Computed values

| compound | space group | method | remark | average electron effective mass [m_0] |
|---|---|---|---|---|
| Ca4SnPbTe6 | C2/m | r2SCAN+rVV10 | doubtful | 0.15 |